Calculated properties

According to HSE06 hybrid DFT, Zn2Fe3VO8 (C2/m) has an electronic permittivity of 4.82, a refractive index of 2.20, a birefringence of 0.051, a reflectance below the gap of 0.140 and an electronic polarisability of 20.1 Å³ per formula unit.
According to r2SCAN meta-GGA, IrAsP (P21/c) has an electronic permittivity of 16.4, an ionic permittivity of 5.63, a refractive index of 4.05, a birefringence of 0.223, a reflectance below the gap of 0.365 and an electronic polarisability of 9.87 Å³ per formula unit.